compound	system	method	remark	²H quadrupole coupling C_Q (eQV_zz/h) [MHz]	quadrupolar asymmetry parameter ηQ
low-density a-InGaZnO4 (ρ = 5.24 g/cm³)	H atom (neighbours Ga at 1.58 Å (which has 4 O); nearest O at 2.30 and 2.60 Å) at interstitial H (charge -1; as H on metal; nearest metals Ga at 1.6 Å, In at 2.7 Å, Ga at 2.7 Å, Ga at 2.9 Å and Zn at 2.9 Å)	HSE06 on r2SCAN geometries	such values missed their lab check, which had only other elements; a learned potential made the glass; usually not the lowest form at this charge	0.067	0.10